Simulation summary

## CaAg6In6 (C2/m), neutral C interstitial, 26-atom cell
r²SCAN results
largest displacement magnitude among host-lattice atoms: 0.381 angstrom

## MgPt5Pd2 (I4/mmm), (100) surface, 7.8 Å film
HSE results
remark: doubtful: it includes the strain energy of another functional's geometry
specific surface energy: 1.9 J/m²

## ScGe3 (Cmcm), neutral Ge-on-Sc antisite, 32-atom cell
LDA results
DOS near EF (about ±0.4 eV): 0.374 states/eV per atom

## Ti8PdSi2Sb4 (C2), neutral O interstitial, 30-site supercell, all Δμ = 0 relative to the elemental phases
MACE-MPA-0 (machine-learned potential) results
formation energy E_f: -2.6 eV

## Fe4Pd3Ni (I4/mmm)
r²SCAN results
calculated band gap: 0.0 eV

## ordered Cs2SeTe1.5S0.5 (P1)
HSE results
calculated band gap: 1.4 eV

## FeGa4Al (I4/mcm), In dopant on an Al site, 1/4 substitution
r²SCAN results
remark: doubtful
near-EF spin polarization: -30.81 %
total spin moment per cell: 5.778 μ_B
largest local spin magnetic moment μ_spin: 1.706 μ_B

## ZrNi2Ge3 (I4/mmm), Si substituting for Ge (7-fold site), 1 in 12
HSE results
energy of substitution: -0.3 eV

## CuInGeO4 (Cc), Ga dopant on a Ge site, 1/4 substitution
HSE results
calculated largest energy gap near the Fermi level: 0.217 eV
calculated occupied-unoccupied gap: 0.167 eV
total spin moment per cell: 1 μ_B
largest local spin magnetic moment μ_spin: 0.596 μ_B

## ZrGe5N8 (I-4), neutral missing Ge atom (site 1 of 2), 28-atom supercell
r²SCAN results
average outward relaxation of the first-neighbor shell around the defect: 0.105 angstrom
largest displacement magnitude among host-lattice atoms: 0.424 angstrom

## MgAcReO6 (P312)
HSE results
average electron effective mass: 1.12 m₀

## Mn2FeCoAl2 (P4mm)
MACE-MPA-0 (machine-learned potential) results
Voigt–Reuss–Hill shear modulus: 88.89 GPa
isotropic Young's modulus in the Voigt–Reuss–Hill (VRH) scheme: 221.7 GPa
ΔE_mix vs. P4/nmm MnFeAl and P4/nmm MnCoAl: -9.519 meV per atom
νH: 0.247
longitudinal acoustic velocity (polycrystalline average): 6.374 km/s
transverse wave speed cT in a polycrystalline solid: 3.693 km/s

## Ag5Se2S(100) surface (Imm2), film 8.8 angstroms in thickness
r²SCAN results
remark: doubtful: the cells may differ in a second way, such as a distortion that only some of them made, so their differences needn't come from the stated change
vacuum work function: 5.4 eV

## PdAgBr6 (C2/m)
rev-vdW-DF2 results
DOS near EF (about ±0.4 eV): 0.489 states/eV per atom

## Ir3Ge (I4/mcm)
GGA-PBEsol results
C33: 499.6 GPa
C44: 112.6 GPa
νH: 0.324
longitudinal acoustic velocity (polycrystalline average): 5.006 km/s
transverse wave speed cT in a polycrystalline solid: 2.555 km/s
θD from the mean sound velocity: 352.6 K

## HfPd2Si2(100) surface (I4/mmm), film 7.8 angstroms in thickness
GGA-PBEsol results
DOS near EF (about ±0.2 eV): 0.693 states/eV per atom

## LaPdGeN (P4/nmm)
r²SCAN results
length of lattice vector a: 3.978 angstrom
unit-cell edge length c: 8.876 angstrom

## C15 NbCo2, Ir dopant on a Nb site, 1/8 substitution
OFR2 results
remark: doubtful
total spin moment per cell: 7.153 μ_B
largest local spin magnetic moment μ_spin: 0.565 μ_B

## Al5InAs6 (P31m)
HSE results
remark: doubtful
average electron effective mass: 0.29 m₀

## PtPdNi2Si2 (P4mm)
r²SCAN results
DOS near EF (about ±0.4 eV): 0.178 states/eV per atom
Voigt–Reuss–Hill shear modulus: 79.07 GPa
isotropic Young's modulus in the Voigt–Reuss–Hill (VRH) scheme: 211.4 GPa
C11: 277.4 GPa
C12: 182.5 GPa
C13: 163.2 GPa

## SrMg4(110) surface (I4/m), film 15.2 angstroms in thickness
r²SCAN results
vacuum work function: 3.8 eV

## Y2Rh3Ge (R-3m), Ga substituting for Ge, 1 in 4
HSE results
DOS near EF (about ±0.4 eV): 0.401 states/eV per atom

## In2S (R-3m), neutral In self-interstitial, 24-atom supercell
GGA-PBEsol results
largest displacement magnitude among host-lattice atoms: 3.065 angstrom

## MgSnGe2O6 (R3), sheet, 1 layer
GGA-PBEsol results
remark: doubtful
ionization energy: 5.9 eV